Computed values

At the HSE06@PBE level, ordered Mg$_{0.5}$Zn$_{0.5}$O (P$\bar{4}$m2) (shear strain of +3% between the [100] and [001] directions) shows a calculated energy gap of 3.56 eV. Experiment gives Mg0.5Zn0.5O (alloy) a band gap of 4.5 eV (film).

At the PBE level, HfSnO4 (Cmmm) shows a cell volume per atom of 12.7 Å³/atom.

At the PBE level, a free-standing 2D crystal of ferrous selenide (FeSe) (ε$_{biax}$ = +0.5% in plane) (remark: doubtful) shows a density of electronic states g(E) within roughly 0.2 eV on either side of the Fermi level of 0.686 states/eV per atom.

According to LDA, Sr2ZrPbO6 (P4/mmm) (remark: without LO-TO splitting) has a highest Γ-point phonon frequency of 815 cm^-1.

According to PBE, Cd$_3$PbS$_2$Se$_2$ (Pm) has a mass per unit volume of 5.247 g/cm3, a nearest-neighbor distance averaged over all atoms of 2.625 Å, an a-axis lattice constant of 7.120 Å, a b-axis lattice constant of 4.370 Å, a c lattice constant of 7.802 Å and an angle between the a and c axes of the conventional cell of 92.12 °.

At the MACE-MPA-0 (machine-learned potential) level, ordered Cd$_{0.25}$Zn$_{0.75}$S$_{0.5}$Te$_{0.5}$ (P$\bar{4}$m2) shows a cell volume per atom of 26.2 Å³/atom.

According to PBE, MnFePtNi (Pmmm) (+1% biaxial strain parallel to (001)) has a total magnetic moment per atom of 1.79 Bohr magnetons per atom.

According to r2SCAN+rVV10, ordered GeSe$_{0.75}$Te$_{0.25}$ (Pm) has an a-axis lattice constant of 4.583 Å, a b-axis lattice constant of 3.890 Å, a c lattice constant of 11.14 Å, a mass per unit volume of 5.476 g/cm3, a nearest-neighbor distance averaged over all atoms of 2.572 Å and an angle between the a and c axes of the conventional cell of 90.26 °.

At the revPBE level, Chevrel phase Mo$_6$CaS$_8$ (ε_[0001] = -1.6%, uniaxial) (remark: doubtful) shows a density of electronic states g(E) within roughly 0.4 eV on either side of the Fermi level of 0.460 states/eV per atom.

At the PBE level, B2 AuZn (Pm$\bar{3}$m) (-2% biaxial strain parallel to (001)) (remark: without LO-TO splitting) shows a highest Γ-point phonon frequency of 138 cm^-1.

At the PET-OMAD-S+D3(BJ) (machine-learned potential) level, GaB$_7$N$_4$P$_4$ (Pmm2) shows a cell volume per atom of 11.9 Å³/atom.

At the PET-OMAD-S+D3(BJ) (machine-learned potential) level, InGaSeTe (Cm) (-1.5% biaxial strain in the (100) plane) shows a cell volume per atom of 27.0 Å³/atom.

According to PBE, CsTlTiF$_6$ (P3m1) (ε_[11$\bar{2}$0] = -2%, uniaxial) (remark: doubtful) has a conduction-band effective mass of 7.21 m_0.

At the PET-OMat-S (machine-learned potential) level, Fe$_6$PdNi (P4/mmm) (-3% biaxial strain parallel to (001)) shows a cell volume per atom of 12.2 Å³/atom.

According to PBE, WTiSi$_2$ (P$\bar{6}$m2) has an a-axis lattice constant of 2.966 Å, a c lattice constant of 7.872 Å, a mass per unit volume of 7.971 g/cm3 and a nearest-neighbor distance averaged over all atoms of 2.594 Å.

According to PBE, Ga2AlB3P6 (P3m1) (remark: doubtful: it includes the strain energy of another functional's geometry) has a formation energy of 0.10 eV per atom.

At the GW (G0W0 from PBE) level, zirconium oxide (ZrO$_2$) (P4$_2$/nmc) (+1.5% biaxial strain parallel to (110)) shows a calculated smallest direct gap of 5.518 eV. As measured, ZrO2 (tetragonal, P42/nmc) has a smallest direct gap of 5.87 eV (film, nanostructure, 5 nm layers in Al2O3 nanolaminate, Al2O3 absorption subtracted, optical transmission and reflection).

At the r2SCAN level, Cd$_5$ZnS$_5$Se (P2) (ε_[001] = -1.5%, uniaxial) shows a longest Zn–X distance (X = first-shell neighbor) of 2.362 Å and an average strain perpendicular to the loading direction of 0.631 %.

According to r2SCAN, ordered CoGe$_{0.25}$Si$_{0.75}$ (R3) (+1.5% biaxial strain parallel to (0001)) has an out-of-plane strain ε$_⊥$ for the (0001) orientation of -1.065 %.

At the r2SCAN level, LiLaZn$_4$Ge$_4$ (P4mm) (lattice fixed to that of LiLaAu$_4$Ge$_4$) shows a calculated energy gap of 0.00 eV.

At the PET-OMat-S (machine-learned potential) level, tetragonal barium titanium oxide (P4mm) (+2% biaxial strain parallel to (001)) shows a lowest optical-branch frequency at the BZ center (negative for an imaginary mode) of -248.1 cm^-1.

According to rSCAN, A15 Ta$_3$Ge (Pm$\bar{3}$n) has a cell volume per atom of 17.1 Å³/atom.

According to PBE+U, NaYCr$_2$O$_6$ (Pmn2$_1$) has a cell volume per atom of 10.7 Å³/atom.

According to PBE, petedunnite (CaZnSi$_2$O$_6$) (remark: doubtful: it includes the strain energy of another functional's geometry) has a formation energy of -2.55 eV per atom.

At the MACE-MPA-0 (machine-learned potential) level, Sb$_2$AlNP$_2$ (P3m1) (remark: doubtful: it relaxed to a cell whose proportions differ from the given one's by over 8%) shows a formation energy of 0.09 eV per atom.

According to r2SCAN, Ti4MoAl3 (Cm) (-3% biaxial strain in the (100) plane, other dimensions held) has a calculated energy gap of 0.00 eV.

According to PBE+D3(BJ), GePbCSn (P$\bar{4}$m2) (biaxially strained by -2.4% in the (001) plane, cell otherwise fixed) (remark: doubtful) has a density of electronic states g(E) within roughly 0.2 eV on either side of the Fermi level of 0.206 states/eV per atom and an energy difference ΔE with respect to the unstrained lattice of 12.73 meV per atom.

According to PET-OMAD-S+D3(BJ) (machine-learned potential), Cd3F2Br2Cl2 (Fmmm) (-1% uniaxial strain along [010]) has a cell volume per atom of 27.3 Å³/atom.

According to PET-OMat-S (machine-learned potential), NbAl$_5$ (P6$_3$22) (remark: without LO-TO splitting) has a highest Γ-point phonon frequency of 346 cm^-1.

According to r2SCAN, SrSbP (P4/nmm) (+1.6% biaxial strain parallel to (001)) has an a-axis lattice constant of 4.517 Å, a c lattice constant of 8.798 Å, a mass per unit volume of 4.447 g/cm3, a nearest-neighbor distance averaged over all atoms of 2.649 Å, a minimum first-shell distance around Sr of 3.028 Å and a longest Sr–X distance (X = first-shell neighbor) of 3.311 Å.

According to PBEsol, InGaAl4P6 (C222) (+1.5% uniaxial strain along [010]) (remark: doubtful) has a conduction-band effective mass of 0.36 m_0.

At the PBE level, Cu$_2$InScO$_4$ (C2/m) shows a cell volume per atom of 13.8 Å³/atom.